Simulation summary

crystal & symmetry & system & theory & remark & result \\
\hline
Hf$_{3}$C$_{2}$N & C2/m, #12 & (100) surface, 6.8 Å slab & PBE & - & DOS near E$_{F}$ (about ±0.2 eV) 0.192 states/eV per atom \\
MoP$_{2}$ & Cmc2$_{1}$, #36 & (010) surface, 22.3 Å slab & LDA & - & DOS near E$_{F}$ (about ±0.2 eV) 0.232 states/eV per atom \\
TaWMoS$_{6}$ & Cm, #8 & - & rVV10 & - & DOS near E$_{F}$ (about ±0.2 eV) 0.318 states/eV per atom \\
Bi & - & (0001) film, ≈8 Å thick, Bi → Sn substitution at the outermost Bi sites & LDA & - & DOS near E$_{F}$ (about ±0.2 eV) 0.753 states/eV per atom \\
VMoN$_{2}$ & P-6m2, #187 & - & PBEsol & - & DOS near E$_{F}$ (about ±0.2 eV) 0.384 states/eV per atom; mean Fermi speed 3.815 10⁵ m/s \\
rock-salt HfN & Fm-3m, #225 & - & PBEsol & - & DOS near E$_{F}$ (about ±0.2 eV) 0.311 states/eV per atom; mean Fermi speed 10.77 10⁵ m/s \\
HfZrSe$_{4}$ & R-3m, #166 & (11-20) surface, 7.4 Å slab & PBEsol & doubtful & DOS near E$_{F}$ (about ±0.2 eV) 0.261 states/eV per atom \\
CuNi3 & Pm-3m & (111) surface, 8.1 Å film & PBE & - & DOS near E$_{F}$ (about ±0.2 eV) 1.300 states/eV per atom; DOS spin polarization near E$_{F}$ -67.34 %; maximum atom-resolved spin moment 0.537 Bohr magnetons \\
CdI2-type VTe$_{2}$ & - & sheet, 1 ML & PBE+D3(BJ) & - & DOS near E$_{F}$ (about ±0.2 eV) 0.629 states/eV per atom; DOS spin polarization near E$_{F}$ -20.46 %; maximum atom-resolved spin moment 0.686 Bohr magnetons \\
Mg$_{2}$Sn$_{2}$As$_{3}$ & R3m, #160 & (11-20) surface, 4.1 Å slab & PBEsol & doubtful & DOS near E$_{F}$ (about ±0.2 eV) 0.196 states/eV per atom \\
YAgSi & P-62m & (10-10) surface, 18.0 Å film & PBEsol & - & DOS near E$_{F}$ (about ±0.2 eV) 0.243 states/eV per atom \\
ZnGeAs$_{2}$ & R3m, #160 & - & r2SCAN & - & DOS near E$_{F}$ (about ±0.2 eV) 0.123 states/eV per atom \\
CoNi$_{2}$Si$_{6}$ & I4/mmm, #139 & (100) surface, 5.7 Å slab & PBEsol & - & DOS near E$_{F}$ (about ±0.2 eV) 0.481 states/eV per atom \\
MoReS2Te2 & Imm2 & (110) surface, 5.0 Å film & PBEsol & - & DOS near E$_{F}$ (about ±0.2 eV) 0.471 states/eV per atom \\
MnFe & P4/mmm, #123 & (110) surface, 5.1 Å slab & PBE & doubtful & DOS near E$_{F}$ (about ±0.2 eV) 2.376 states/eV per atom \\
HfZrC$_{2}$ & R-3m, #166 & (11-20) surface, 8.2 Å slab & PBEsol & - & DOS near E$_{F}$ (about ±0.2 eV) 0.433 states/eV per atom \\
HfSeTe & P3m1, #156 & sheet, 4-layer stack & LDA+SOC & - & DOS near E$_{F}$ (about ±0.2 eV) 0.245 states/eV per atom \\
C54 TiGe$_{2}$ & - & (010) surface, 4.3 Å slab & vdW-DF2 & - & DOS near E$_{F}$ (about ±0.2 eV) 0.711 states/eV per atom \\
MoReSe$_{4}$ & Cm, #8 & sheet, 1 ML & LDA & - & DOS near E$_{F}$ (about ±0.2 eV) 0.426 states/eV per atom \\
PdPtSi$_{2}$ & Pmn2$_{1}$, #31 & (100) surface, 7.2 Å slab & PBE & - & DOS near E$_{F}$ (about ±0.2 eV) 0.406 states/eV per atom \\
TiPt$_{8}$ & I4/mmm, #139 & - & r2SCAN & - & DOS near E$_{F}$ (about ±0.2 eV) 0.910 states/eV per atom \\
Ti$_{2}$Si$_{3}$Ge & C2, #5 & - & optB88-vdW & - & DOS near E$_{F}$ (about ±0.2 eV) 0.377 states/eV per atom \\
delafossite PdCoO2 & R-3m & (11-20) surface, 5.6 Å film & r2SCAN & - & DOS near E$_{F}$ (about ±0.2 eV) 0.438 states/eV per atom \\
FeRh$_{2}$Ni & P-6m2, #187 & - & revPBE & doubtful & DOS near E$_{F}$ (about ±0.2 eV) 1.780 states/eV per atom; mean Fermi speed 2.548 10⁵ m/s \\